DFT results

HSE06 gives a film, in (100) orientation, of SrPd2InSn (thickness: approx. 9 Å, indexing: ordered cell) a calculated energy band gap of 0.00 eV. r²SCAN gives an Ag(Au) center in monoclinic Pt3Au [C2/m, No. 12] (1 out of 9) a ΔE_sub of -0.28 eV.